Computed values

formula, symmetry, case, theory, remark, refractive index, optical anisotropy Δn, experimental value
AlSb, F-43m, -, PBE+D3, "of the electrons alone, at long wavelengths", 3.41, 0.000, refractive index = 3.2 (optical region)
LiBaF3, Pm-3m, on the r2SCAN structure, "r2SCAN with independent particles and HSE06's gap, at long wavelengths", -, 1.56, 0.000, refractive index = 1.544 (at 632.8 nm)
danburite (B2CaO8Si2), -, geometry: r2SCAN-rVV10, DFT-r2SCAN, "of the electrons alone, at long wavelengths", 1.65, 0.00447, "refractive index = 1.633 (danburite, at 589 nm), size of the birefringence = 0.006 (danburite, single crystal, at 589 nm, approximate, yellow natural gem)"
ZnTa2O6, P42/mnm, -, RPBE, "of the electrons alone, at long wavelengths", 2.35, 0.0767, -
chalcostibite CuS2Sb, -, -, revPBE, "of the electrons alone, at long wavelengths", 3.66, 0.264, -
livingstonite (HgS8Sb4), -, -, BLYP, "it relaxed far from the starting structure; of the electrons alone, at long wavelengths", 2.30, 0.532, -
wurtzite GaN, P63mc, on the r2SCAN structure, "r2SCAN with independent particles and HSE06's gap, at long wavelengths", -, 2.22, 0.0259, "refractive index = 2.33 (hexagonal, at 1240 nm, at 1 eV)"
cubic BaO3Zr, #221, -, RPBE, "of the electrons alone, at long wavelengths", 2.20, 0.000, -
chalcopyrite ZnSiP2, I-42d, -, RPBE, "of the electrons alone, at long wavelengths", 3.22, 0.0216, "refractive index = 3.31 (at 600 nm, in the basal plane, 300 K), size of the birefringence = 0.0065 (at 2066 nm, 77 K)"
orthorhombic ClKO4, -, -, B3LYP, "of the electrons alone, at long wavelengths", 1.44, 0.00300, refractive index = 1.4737 (orthorhombic)
Ca2MgSi2O7, P-421m, -, r2SCANh, "of the electrons alone, at long wavelengths", 1.63, 0.00782, "refractive index = 1.633 (akermanite, at 589 nm), size of the birefringence = 0.007 (akermanite, at 589 nm)"
LiI, Fm-3m, on the r2SCAN+rVV10 structure, "r2SCAN+rVV10 with independent particles and G0W0's gap, at 589 nm", -, 1.97, 0.000, "refractive index = 1.96 (at 470 nm, Eu-activated)"